reduced-density amorphous InGaZnO₄ (ρ = 5.53 g cm⁻³), O atom (bonded to 3 In and 1 Zn; 3.35 Å from the defect) at an O vacancy holding one H (charge +1; as H on metal; the missing O was bonded to 1 Ga and 2 Zn; nearest metals Ga at 1.7 Å, Zn at 2.0 Å, Ga at 3.0 Å, Zn at 3.1 Å and Ga at 3.7 Å) | r2SCAN (remark: such values missed their lab check; a learned potential made the glass) | electric quadrupole coupling constant C_Q of the O-17 nucleus: -2.54 MHz | EFG tensor asymmetry: 0.66